Calculated properties

Compound, Symmetry, Case, Theory, Remark, Result
InNi3Sn3, Cm, -, DFT (PBEsol), -, density of states N(E) averaged over approximately E_F ± 0.2 eV 0.470 states/eV per atom
SnFeH, Pmma, -, hybrid DFT (HSE06), -, density of states N(E) averaged over approximately E_F ± 0.2 eV 0.198 states/eV per atom; spin polarisation of the electronic states near the Fermi level 10.73 %; maximum site-projected spin moment 2.061 μ_B
LaPd2GeSb, P4/nmm, -, DFT (LDA), -, density of states N(E) averaged over approximately E_F ± 0.2 eV 0.437 states/eV per atom
gamma-SnCu₃, Fm-3m, under 16 GPa, r2SCAN+D3(BJ), -, density of states N(E) averaged over approximately E_F ± 0.2 eV 0.184 states/eV per atom; average band velocity magnitude at E_F 13.61 10⁵ m/s
Pd₅YGe₂, Immm, -, DFT (PBEsol), -, density of states N(E) averaged over approximately E_F ± 0.2 eV 0.426 states/eV per atom
Sc₅SeP₄, R-3m, -, optB88-vdW, -, density of states N(E) averaged over approximately E_F ± 0.2 eV 0.237 states/eV per atom
HgNi₇, Fm-3m, -, TM, -, density of states N(E) averaged over approximately E_F ± 0.2 eV 1.244 states/eV per atom; spin polarisation of the electronic states near the Fermi level -72.83 %; maximum site-projected spin moment 0.677 μ_B
Ni₂TiLaGe₂, P-3m1, (0001) in-plane biaxial strain of +2%, rVV10, -, density of states N(E) averaged over approximately E_F ± 0.2 eV 0.713 states/eV per atom
Pd₂Ni₃Co₅, Amm2, -, DFT (r2SCAN), -, density of states N(E) averaged over approximately E_F ± 0.2 eV 0.884 states/eV per atom; spin polarisation of the electronic states near the Fermi level -68.30 %; maximum site-projected spin moment 2.028 μ_B
Al₂Fe₃Si, P-3m1, (0001) in-plane biaxial strain of +1%, r2SCAN+SOC, -, density of states N(E) averaged over approximately E_F ± 0.2 eV 0.780 states/eV per atom; maximum site-projected spin moment 0.746 μ_B; largest magnitude of the atomic orbital moment μ_L 0.032 μ_B
SnCe₂LaO, P4/mmm, -, DFT (PBEsol), -, density of states N(E) averaged over approximately E_F ± 0.2 eV 2.142 states/eV per atom; spin polarisation of the electronic states near the Fermi level 34.53 %; maximum site-projected spin moment 0.629 μ_B; shear modulus (VRH average) 45.79 GPa; Young's modulus (Voigt–Reuss–Hill average) 115.6 GPa; single-crystal elastic constant C11 158.3 GPa
IrFe₃N, Pm-3m, -, PBEsol+SOC, -, density of states N(E) averaged over approximately E_F ± 0.2 eV 1.064 states/eV per atom; maximum site-projected spin moment 2.157 μ_B; largest magnitude of the atomic orbital moment μ_L 0.129 μ_B
Al₂Au₅Ca₂, P4/mmm, -, optPBE-vdW, doubtful, density of states N(E) averaged over approximately E_F ± 0.2 eV 0.442 states/eV per atom
CoMnB₂, Pmc2₁, under 4 GPa, DFT (PBEsol), -, density of states N(E) averaged over approximately E_F ± 0.2 eV 0.651 states/eV per atom; spin polarisation of the electronic states near the Fermi level -35.86 %; maximum site-projected spin moment 1.587 μ_B; MCA energy (positive for easy-axis anisotropy) 0.000 meV/atom; magneto-crystalline anisotropy energy (MAE) per volume (positive values favour an easy axis) 0.007 MJ/m³; orbital moment of the most magnetic element 0.009 μ_B
B₅N₄Sb, Imm2, -, vdW-DF3-opt1, -, density of states N(E) averaged over approximately E_F ± 0.2 eV 0.166 states/eV per atom
MnFe2Ni, P4/mmm, -1.6% biaxial strain in the (001) plane, DFT (r2SCAN), -, density of states N(E) averaged over approximately E_F ± 0.2 eV 0.596 states/eV per atom; average band velocity magnitude at E_F 3.692 10⁵ m/s; spin polarisation of the electronic states near the Fermi level -48.47 %; maximum site-projected spin moment 3.493 μ_B